DFT results

A neutral vacant I site (site 2 of 2) in ZrS<sub>2</sub>I<sub>2</sub> [#2] (30-atom supercell) was studied in GW (G0W0 from r2SCAN), where its theoretical widest gap in the density of states around E<sub>F</sub> equals 1.197 eV and its theoretical energy gap between occupied and unoccupied states equals 1.160 eV.

W at the Zr position (site 1 of 2) in ordered Zr<sub>0.6</sub>Ti<sub>0.4</sub>N [#12] (site fraction 1/15) was studied in r2SCAN+SOC (remark: doubtful: it includes the strain energy of another functional's geometry), where its substitution energy E<sub>sub</sub> equals 3.83 eV.